First-principles data

[PBEsol, on the structure from r2SCAN+rVV10, of the electrons alone] IrI2Cl (C2/m, #12): n_PBEsol = 2.577, Δn (PBEsol) = 0.731